* aqueous [Cu(NH3)3(H2O)2]²⁺, square pyramidal, doublet: ωB97M-V/SMD//B3LYP-D4 with no outer waters lowest Wiberg bond order from Cu to ammonia 0.25, highest Wiberg bond order from Cu to ammonia 0.26, lowest Cu–O(H2O) WBI 0.07, highest Wiberg bond index (WBI) between Cu and a coordinated water molecule 0.14